DFT results

| Compound | Case | Method | Remark | Piezoelectric tensor component e33 at fixed internal coordinates [C m⁻²] | Internal-strain term of e33 [C m⁻²] | Elastic stiffness coefficient C33, clamped-ion contribution [GPa] |
|---|---|---|---|---|---|---|
| ferroelectric orthorhombic (Pca2_1) ZrO₂ with 1.56% uncompensated oxygen vacancies (per O site) | (111) film at 0% biaxial strain, Zr32O63 cell, single domain, axis 1 the long one and 3 along the polarization as counted from fluorite | r²SCAN+rVV10 | - | 0.67 | -2.51 | 413 |
| thulium-doped Hf₀.₅Zr₀.₅O₂ in the polar Pca2_1 phase, Tm on 18.8% of cation sites with compensating V_O on 4.69% of O sites | stress-free, one quasi-random Hf13Zr13Tm6O61 cell, single domain, axis 1 the long one and 3 along the polarization as counted from fluorite | r²SCAN+rVV10 | the polar phase is strongly distorted | 0.41 | -0.90 | 425 |
| scandium-doped Hf₀.₅Zr₀.₅O₂ in the polar Pca2_1 phase, Sc on 6.25% of cation sites with compensating V_O on 1.56% of O sites | (111) film at 0% biaxial strain, one quasi-random Hf15Zr15Sc2O63 cell, single domain, axis 1 the long one and 3 along the polarization as counted from fluorite | r²SCAN+rVV10 | - | 0.61 | -1.85 | 434 |
| magnesium- and hafnium-codoped wurtzite AlN, with 16.7% and 16.7% of cation sites occupied, respectively | (0001) film at +3% biaxial strain, one quasi-random Al32Mg8Hf8N48 cell, single domain | r²SCAN+rVV10 | - | -0.23 | 3.74 | 353 |
| o-HfO₂ (Pca21) with 12.5 cation % Al filled layer by layer into adjacent cation planes stacked along [001] and compensating vacancies at 3.12% of the O positions | stress-free, Hf28Al4O62 cell, single domain, axis 1 the long one and 3 along the polarization as counted from fluorite | r²SCAN+rVV10 | - | 0.49 | -1.59 | 456 |
| wurtzite AlN with Ca on 4.17% of the cation sites and O on 4.17% of the anion sites | stress-free, one quasi-random Al46Ca2N46O2 cell, single domain | r²SCAN+rVV10 | - | -0.42 | 2.02 | 447 |
| wurtzite Al₀.₇₅Sc₀.₂₅N:O with 6.25% anion-site substitution and 2.08% of cation sites vacant for charge compensation | (0001) film at -1% biaxial strain, one quasi-random Al35Sc12N45O3 cell, single domain | r²SCAN+rVV10 | - | -0.54 | 2.34 | 402 |
| vacancy-compensated Mg-doped wurtzite Al₀.₆₇Sc₀.₃₃N (Mg on 12.5% of cation sites, vacancies on 4.17% of N sites) | stress-free, one quasi-random Al26Sc16Mg6N46 cell, single domain | r²SCAN+rVV10 | - | -0.31 | 3.12 | 328 |